compound; symmetry; system; method; remark; result
cesium copper antimonide Cs5CuSb2; R-3m, #166; (11-20) slab, 6.3 Å thick film; DFT-LDA; doubtful: it includes the strain energy of another functional's geometry; surface energy 0.3 J m⁻²
MgZn2HgSe2Te2; Pm, #6; -; MACE-MPA-0 (machine-learned potential); -; bulk modulus 42 GPa
MgZn3Si2O8; C2, #5; neutral lithium in an interstitial position, 28-site supercell; HSE; -; "computed widest DOS gap near the Fermi level EF 4.552 eV; computed E_LUMO − E_HOMO 0.000 eV"
intermetallic YPt2Sn; P6_3/mmc, #194; -; HISS; -; near-Fermi-level density of states (DOS, window half-width ≈ 0.2 eV) 0.338 states/eV per atom
FrNa2SbS4; I-42m, #121; (100) slab, 3.7 Å thick film; r²SCAN; -; surface energy 0.3 J m⁻²
TaPd6Cu5; -; (010) film, about 12 Å thick ({110} on the underlying tetragonal axes); HSE; -; computed VBM–CBM gap 0.0 eV
MgZn2S2Te; Imm2, #44; (100) slab, 10.0 Å thick film; HSE12; -; EA 3.0 eV
B20 PtAl; P2_13, #198; magnesium substitutional on aluminum, substitution level 1/16; HSE12s; -; near-Fermi-level density of states (DOS, window half-width ≈ 0.4 eV) 0.238 states/eV per atom